ordered Cs0.75Rb0.25Sn [Cc] by hybrid DFT (HSE06) -> calculated direct band gap 1.53 eV
Li4BrF3 [P-62c] by DFT (r2SCAN) -> volume per atom 14.6 A^3/atom